Computed values

ordered Ta₀.₅Nb₀.₅Co₃ [P6̄m2, No. 187], ε_biax = +1.2% in the (0001) plane by PBEsol -> density of states within about 0.2 eV of the Fermi level 0.973 states/eV per atom, energy relative to the unstrained cell 5.439 meV/atom, mean in-plane stress, positive in tension 6.205 GPa
O3-NaCoO2 [R-3m] by PBEsol -> shear modulus (Hill average) 93.14 GPa, Young's modulus (Hill average) 232.1 GPa, elastic constant C11 334.5 GPa, elastic constant C12 94.34 GPa, elastic constant C13 77.66 GPa
Li₄SbTaO₆ [C2, No. 5] by r2SCAN (remark: doubtful: it includes the strain energy of another functional's geometry) -> energy of formation -2.3 eV/atom
CuAg₃I₄ [P4̄3m, No. 215], +2.4% (110) biaxial strain, out-of-plane dimension fixed by HSE03 -> computed smallest direct gap 2.172 eV
Cu₂AgAu [P4/mmm, No. 123] by PBEsol -> lattice constant a 3.974 Å, lattice constant c 3.575 Å, density 12.71 g/cm³, mean distance to the nearest neighbour 2.673 Å
ordered Sn₀.₅Si₀.₅O₂ [P2, No. 3], ε_biax = -1.2% in the (100) plane by PBEsol -> mean electron mass 0.45 m_e
Se₅S [P1, No. 1], uniaxial strain ∥ [001]: +1% by GLLB-SC -> computed smallest direct gap 1.995 eV
AuAsP₂O₇ [C2, No. 5] by PBEsol -> computed smallest direct gap 2.388 eV
ReSrH₉ [P6₃/mmc, No. 194] by PBE -> lattice constant a 5.048 Å, lattice constant c 9.231 Å, density 4.612 g/cm³, mean distance to the nearest neighbour 1.781 Å
Rb₆ClBr₅ [C2/m, No. 12], ε_biax = -1% in the (100) plane by r2SCAN -> computed smallest direct gap 4.998 eV
ordered Ba₀.₅Ca₀.₅ZrO₃ [P4/mmm, No. 123] by r2SCAN (remark: doubtful: it includes the strain energy of another functional's geometry) -> energy of formation -3.5 eV/atom
NbInPb₂O₆ [Amm2, No. 38] by PBE -> lattice constant a 8.151 Å, lattice constant b 6.019 Å, lattice constant c 6.165 Å, density 7.885 g/cm³, mean distance to the nearest neighbour 2.049 Å, shortest distance from O to its first shell of neighbours 1.848 Å
Al₃CuPt [P3m1, No. 156] by AM05 -> computed band gap 0.0 eV
ordered AgGaTe₀.₅Se₁.₅ [Fmm2, No. 42] by PBEsol (remark: without LO-TO splitting) -> top optical phonon 250 cm-1
LiRh [P-6m2] by PBEsol -> volume 13 Å³/atom
ordered WSe₁.₇₅Te₀.₂₅ [Cm, No. 8], uniaxial strain ∥ [010]: -0.8% by PBE+D3(BJ) -> hole mass (harmonic mean over directions) 0.922 m_e, energy relative to the unstrained cell 0.803 meV/atom, uniaxial stress, positive in tension -1.529 GPa